Computed values

tetragonal LaAc₄N₅ (I4) / r2SCAN / number of electrons in occupied 5f states per Ac atom 0.4 / centroid of the occupied Ac 5f PDOS (E_VBM = 0) -2.36 eV / number of electrons in occupied 2p states per N atom 3.9 / centroid of the occupied N 2p PDOS (E_VBM = 0) -1.60 eV